{"compound": "NaNbRhIn", "space_group": "F-43m", "method": "HSE06", "polycrystalline longitudinal sound velocity [km/s]": 5.052, "speed of sound (shear waves, polycrystal) [km/s]": 2.609, "θD^el [K]": 339.1}
{"compound": "Sc2GaAlN4", "space_group": "C2/m", "system": "(010) surface, 7.7 Å film", "method": "LDA", "remark": "doubtful: it includes the strain energy of another functional's geometry", "surface energy σ [J/m2]": 2.8}
{"compound": "Cu2HgSiS4", "space_group": "#31", "system": "point defect Zn_{Hg}, 1 in 4", "method": "PBEsol+D3", "substitutional energy [eV]": -0.8}
{"compound": "Zr6N5", "space_group": "#12", "system": "point defect O_{N} (site 1 of 3), 1 in 15", "method": "r2SCAN+D3(BJ)-ATM", "remark": "doubtful: it includes the strain energy of another functional's geometry", "substitutional energy [eV]": -1.2}
{"compound": "MgYNiCu", "space_group": "F-43m", "method": "sX-LDA", "D(E) averaged from about 0.4 eV below to about 0.4 eV above EF [states/eV per atom]": 0.550}
{"compound": "B3 lithium chloride", "system": "(110) facet, 7.7 Å film", "method": "r²SCAN", "ionisation energy [eV]": 7.9}
{"compound": "CdSn3Te4", "space_group": "#123", "system": "(110) facet, 9.3 Å film", "method": "GGA-PBEsol", "D(E) averaged from about 0.2 eV below to about 0.2 eV above EF [states/eV per atom]": 0.098}
{"compound": "HfNb2TiO8", "space_group": "Pm", "system": "F substituting for O (site 4 of 8), 1 in 16", "method": "r²SCAN", "D(E) averaged from about 0.4 eV below to about 0.4 eV above EF [states/eV per atom]": 0.289}
{"compound": "Ru2GeSn", "space_group": "#123", "system": "neutral point defect Ru_{Sn}, 32-atom cell", "method": "GGA-PBEsol", "D(E) averaged from about 0.4 eV below to about 0.4 eV above EF [states/eV per atom]": 0.504}
{"compound": "KHS", "space_group": "Cmcm", "method": "OFR2", "computed E_gap [eV]": 3.3}
{"compound": "Pt2Co3Ni2Al7", "space_group": "#10", "method": "r²SCAN", "volume [Å3/atom]": 12}
{"compound": "Ge3Si", "space_group": "#26", "system": "(010) facet, 6.9 Å film, hydrogen-capped", "method": "HSE12", "ionisation energy [eV]": 5.0}
{"compound": "hexagonal ScRuSi", "system": "(10-10) facet, 11.9 Å film", "method": "GGA-PBEsol", "WF [eV]": 4.0}
{"compound": "MgY2S3", "space_group": "#139", "system": "(100) facet, 7.6 Å film", "method": "vdW-DF3-opt2", "remark": "doubtful", "D(E) averaged from about 0.2 eV below to about 0.2 eV above EF [states/eV per atom]": 0.478}
{"compound": "GaAl5P2As4", "space_group": "#156", "system": "neutral point defect Al_{P} (next to 4 Al), 48-atom cell, from the pure elements", "method": "r²SCAN", "remark": "doubtful", "energy of formation [eV]": 4.3}
{"compound": "KMnCl3", "space_group": "I4/mcm", "system": "S substituting for Cl (2-fold site), 1 in 24", "method": "GGA-PBEsol", "net spin magnetization integrated over the cell [Bohr magnetons]": 1, "highest spin moment of any atom [Bohr magnetons]": 4.298}
{"compound": "ZrTa5Ru6", "space_group": "#10", "method": "GGA-PBEsol", "enthalpy of formation [eV per atom]": -0.4}
{"compound": "AlB2PAs2", "space_group": "Imm2", "system": "(100) surface, 5.3 Å film", "method": "HSE06", "EA [eV]": 5.5}
{"compound": "TaV2Mn3", "space_group": "#123", "system": "neutral point defect Vac_{Mn} (next to 6 Mn, 4 Ta and 4 V), 24-atom cell, from the pure elements", "method": "r²SCAN", "energy of formation [eV]": 2.1}
{"compound": "MnCo5Ga2", "space_group": "#139", "system": "(100) facet, 6.0 Å film", "method": "GGA-PBEsol", "D(E) averaged from about 0.2 eV below to about 0.2 eV above EF [states/eV per atom]": 1.001, "spin polarization near EF [%]": -34.56, "highest spin moment of any atom [Bohr magnetons]": 3.215}
{"compound": "CsP2H3O6", "space_group": "#2", "system": "neutral point defect V_{O} (site 3 of 6), 24-atom cell, from the pure elements", "method": "GGA-PBEsol", "energy of formation [eV]": 4.2}
{"compound": "Y4Pd3Cu", "space_group": "#25", "system": "point defect La_{Y} (next to 7 Pd), 1 in 16", "method": "r2SCAN+SOC", "remark": "doubtful: it includes the strain energy of another functional's geometry", "substitutional energy [eV]": 0.2}
{"compound": "Sc3Zn4Si2", "space_group": "P-62m", "system": "(10-10) surface, 16.7 Å film", "method": "LDA", "remark": "doubtful: it includes the strain energy of another functional's geometry", "surface energy σ [J/m2]": 2.0}
{"compound": "MnZnF4", "space_group": "#14", "system": "(010) facet, 9.6 Å film", "method": "r²SCAN", "remark": "not the ground state", "surface energy σ [J/m2]": 0.6}
{"compound": "WMoSSe3", "space_group": "#11", "system": "two-dimensional structure, 4 layers", "method": "rVV10", "remark": "doubtful", "electron effective mass [m_e]": 1.14}
{"compound": "KH4MnO2Cl3", "space_group": "P-1", "system": "N substituting for O (site 2 of 2), 1 in 8", "method": "HSE06", "computed largest Eg near the Fermi energy [eV]": 2.475, "computed energy gap between occupied and unoccupied states [eV]": 2.475, "net spin magnetization integrated over the cell [Bohr magnetons]": 19, "highest spin moment of any atom [Bohr magnetons]": 4.423}
{"compound": "La3AlO6", "space_group": "#36", "system": "point defect P_{O} (site 3 of 4), 1 in 24", "method": "r2SCAN+rVV10", "substitutional energy [eV]": 6.7}
{"compound": "ScZn2Ga", "space_group": "P4/mmm", "system": "neutral Sc-on-Zn antisite, 32-atom cell", "method": "HSEsol", "D(E) averaged from about 0.4 eV below to about 0.4 eV above EF [states/eV per atom]": 0.431}
{"compound": "Hf2CoAu", "space_group": "#11", "system": "(010) facet, 8.3 Å film", "method": "GGA-PBEsol", "surface energy σ [J/m2]": 2.1}
{"compound": "V4Rh5", "system": "(100) film, about 8 Å thick ({110} on the underlying cubic axes), with Ru for the outermost Rh", "method": "HSE12", "computed E_gap [eV]": 0.0}
{"compound": "SrCa2Au", "space_group": "#99", "system": "(110) facet, 5.3 Å film", "method": "r²SCAN", "WF [eV]": 2.6}
{"compound": "ScGaAlN3", "space_group": "#36", "system": "neutral point defect Sc_{Al}, 24-atom cell, from the pure elements", "method": "PET-MAD-S 1.6 (machine-learned potential)", "energy of formation [eV]": -0.2}